Computed values

gas-phase dissociative electron attachment e⁻ + Mo(NtBu)(OH) → Mo(OH)⁻ + NtBu by PBE0-D3(BJ)//ωB97X-D3(BJ) (remark: not checked against measurements) => thermochemical threshold energy at 0 K 4.20 eV
dissociative (e,2e) reaction of gas-phase YCl₂(NCO) leading to neutral YCl(NCO) and the Cl⁺ ion by r2SCAN-D4//ωB97X-D3(BJ) (remark: not checked against measurements) => thermochemical threshold energy at 0 K 18.34 eV
gas-phase dissociative electron attachment e⁻ + GeF4(OMe2) → GeF3(OMe2)⁻ (as loosely held pieces) + F by B2GP-PLYP-D3(BJ)//ωB97X-D3(BJ) (remark: not checked against measurements) => thermochemical threshold energy at 0 K 1.71 eV
the gas-phase dissociative electron attachment e⁻ + C3F3 → CF2 + C2F⁻, parent molecule: trifluoropropargyl radical by CCSD(T)//ωB97X-D3(BJ) (remark: not checked against measurements) => thermochemical threshold energy at 0 K 0.69 eV
gas-phase dissociative ionization e⁻ + SiH2=NH → SiH2⁺ + NH + 2 e⁻, parent molecule: silanimine by r2SCAN-D4//ωB97X-D3(BJ) (remark: not checked against measurements) => thermochemical threshold energy at 0 K 13.58 eV
dissociative electron capture by gaseous ZrF(OH) to give Zr(OH) + F⁻ by ωB97M-V//ωB97X-D3(BJ) (remark: not checked against measurements; a ground state's spin is unsure) => thermochemical threshold energy at 0 K 3.24 eV
dissociative electron ionisation of an isolated ZnCl₂(AsH₃) molecule into ZnCl₂⁺, neutral AsH₃ and 2 outgoing electrons by PBE0-D3(BJ)//ωB97X-D3(BJ) (remark: not checked against measurements) => thermochemical threshold energy at 0 K 11.79 eV
gas-phase dissociative ionization e⁻ + ZnH(SiMe3) → Zn(SiMe3) + H⁺ + 2 e⁻ by B2GP-PLYP-D3(BJ)//ωB97X-D3(BJ) (remark: not checked against measurements) => thermochemical threshold energy at 0 K 16.65 eV
gas-phase dissociative ionization e⁻ + FeCp(NH2) → FeCp + NH2⁺ + 2 e⁻ by PBE0-D3(BJ)//ωB97X-D3(BJ) (remark: not checked against measurements; a ground state's spin is unsure) => thermochemical threshold energy at 0 K 14.62 eV
gas-phase dissociative electron attachment e⁻ + InEt2(hmds) → InEt(hmds)⁻ + C2H5, hmds: bis(trimethylsilyl)amido by B2GP-PLYP-D3(BJ)//ωB97X-D3(BJ) (remark: not checked against measurements) => thermochemical threshold energy at 0 K 0.55 eV
gas-phase dissociative ionization e⁻ + 4-FC6H4NH2 → C6H4F⁺ (SMILES Fc1cc[c]cc1) + NH2 + 2 e⁻, parent molecule: 4-fluoroaniline by CCSD(T)//ωB97X-D3(BJ) => thermochemical threshold energy at 0 K 12.99 eV
the gas-phase dissociative ionization e⁻ + CdH → Cd⁺ + H + 2 e⁻ by ωB97M-V//ωB97X-D3(BJ) (remark: not checked against measurements) => thermochemical threshold energy at 0 K 9.62 eV
gas-phase dissociative electron attachment e⁻ + BMeI2 → BI2⁻ + CH3 by r2SCAN-D4//ωB97X-D3(BJ) (remark: not checked against measurements) => thermochemical threshold energy at 0 K 2.34 eV
gas-phase dissociative ionization e⁻ + NbO(OMe) → NbO + OCH3⁺ (rearranged) + 2 e⁻ by ωB97M-V//ωB97X-D3(BJ) (remark: not checked against measurements) => thermochemical threshold energy at 0 K 11.34 eV
gas-phase dissociative ionization e⁻ + NiCp(OH) → NiCp⁺ + OH + 2 e⁻ by r2SCAN-D4//ωB97X-D3(BJ) (remark: not checked against measurements) => thermochemical threshold energy at 0 K 10.95 eV
reaction HfH₃Cl(g) + e⁻ → HfH₃⁺(g) + Cl(g) + 2e⁻ by B2GP-PLYP-D3(BJ)//ωB97X-D3(BJ) (remark: not checked against measurements) => thermochemical threshold energy at 0 K 12.95 eV
electron-induced heterolytic cleavage GeHCl₂ → GeCl₂⁺ + H⁻ in the gas phase by r2SCAN-D4//ωB97X-D3(BJ) (remark: not checked against measurements) => thermochemical threshold energy at 0 K 10.72 eV
gas-phase dissociative ionization e⁻ + Rh(acac)(CO) → Rh(CO) + acac⁺ (rearranged) + 2 e⁻, acac: acetylacetonato by B2GP-PLYP-D3(BJ)//ωB97X-D3(BJ) (remark: not checked against measurements) => thermochemical threshold energy at 0 K 11.81 eV
dissociative electron capture by gaseous SbS₂ to give SbS + S⁻ by PBE0-D3(BJ)//ωB97X-D3(BJ) (remark: not checked against measurements) => thermochemical threshold energy at 0 K 0.50 eV
the gas-phase ion-pair formation e⁻ + LaCl3(NH3) → LaCl2(NH3)⁺ + Cl⁻ + e⁻ by ωB97M-V//ωB97X-D3(BJ) (remark: not checked against measurements) => thermochemical threshold energy at 0 K 7.17 eV
reaction RuHCl₂(g) + e⁻ → RuCl₂⁺(g) + H(g) + 2e⁻ by r2SCAN-D4//ωB97X-D3(BJ) (remark: not checked against measurements) => thermochemical threshold energy at 0 K 11.88 eV
gas-phase dissociative ionization e⁻ + TiCp(OMe) → TiCp⁺ + OCH3 + 2 e⁻ by r2SCAN-D4//ωB97X-D3(BJ) (remark: not checked against measurements) => thermochemical threshold energy at 0 K 10.45 eV
reaction IrClBr₃(g) + e⁻ → IrClBr₂⁺(g) + Br(g) + 2e⁻ by r2SCAN-D4//ωB97X-D3(BJ) (remark: not checked against measurements; a ground state's spin is unsure) => thermochemical threshold energy at 0 K 10.96 eV
dissociative electron attachment to gas-phase BCl₂(AsH₃) producing BCl₂⁻ and AsH₃ by PBE0-D3(BJ)//ωB97X-D3(BJ) (remark: not checked against measurements) => thermochemical threshold energy at 0 K -0.60 eV
the gas-phase dissociative electron attachment e⁻ + ReF2 → ReF + F⁻ by B2GP-PLYP-D3(BJ)//ωB97X-D3(BJ) (remark: not checked against measurements; a ground state's spin is unsure) => thermochemical threshold energy at 0 K 1.94 eV
gas-phase ion-pair formation e⁻ + AgCl(CNMe) → AgCl⁻ + CNMe⁺ + e⁻, CNMe: methyl isocyanide by PBE0-D3(BJ)//ωB97X-D3(BJ) (remark: not checked against measurements) => thermochemical threshold energy at 0 K 11.34 eV
gas-phase dissociative ionization e⁻ + TiCl(OMe) → Ti(OMe)⁺ + Cl + 2 e⁻ by CCSD(T)//ωB97X-D3(BJ) (remark: not checked against measurements) => thermochemical threshold energy at 0 K 11.44 eV
the gas-phase dissociative electron attachment e⁻ + TeOF2 → TeOF + F⁻ by r2SCAN-D4//ωB97X-D3(BJ) (remark: not checked against measurements) => thermochemical threshold energy at 0 K 0.81 eV
gas-phase ion-pair formation e⁻ + Zr(NH2)(NMe2)2 → Zr(NH2)(NMe2)⁺ + NMe2⁻ + e⁻ by B2GP-PLYP-D3(BJ)//ωB97X-D3(BJ) (remark: not checked against measurements) => thermochemical threshold energy at 0 K 9.22 eV
gas-phase ion-pair formation e⁻ + CH2Ph → Ph⁺ + CH2⁻ + e⁻, parent molecule: benzyl radical by B2GP-PLYP-D3(BJ)//ωB97X-D3(BJ) (remark: not checked against measurements; spin-contaminated) => thermochemical threshold energy at 0 K 12.74 eV
gas-phase dissociative ionization e⁻ + InEtCl2 → InCl2 + C2H5⁺ + 2 e⁻ by ωB97M-V//ωB97X-D3(BJ) (remark: not checked against measurements) => thermochemical threshold energy at 0 K 10.50 eV
the gas-phase dissociative electron attachment e⁻ + BCl3(AsH3) → BCl2(AsH3)⁻ + Cl by r2SCAN-D4//ωB97X-D3(BJ) (remark: not checked against measurements) => thermochemical threshold energy at 0 K 3.42 eV